First-principles data

bilayer 1T-SnSe2 with antiparallel AbC–CbA stacking order, at +4% biaxial strain, sites lettered from the bottom, anions in capitals by r2SCAN+rVV10 (remark: not checked against measurements) -> energy relative to AbC AcB stacking 111.53 meV per unit cell, interlayer spacing between the facing atomic planes 3.944 Å
antiparallel bilayer of PtSe2 on ZrS2 in AbC CbA stacking, sites lettered from the bottom, anions in capitals, strained to a common lattice by rev-vdW-DF2 (remark: not checked against measurements; sensitive to the choice of valence shells) -> energy relative to AbC AcB stacking 76.11 meV per unit cell, interlayer spacing between the facing atomic planes 3.548 Å